{"compound": "Al_Mo in Mo3Si(110) (Si-terminated, site depth 1.5 Å)", "method": "rev-vdW-DF2", "remark": "this method missed its lab check on pure metals", "Al_Mo defect formation energy with chemical potentials from solid Al and solid Mo [eV]": 0.53, "energy of the impurity at this site relative to the same kind of site 4.1 Å deep (negative means more stable here) [eV]": -0.21}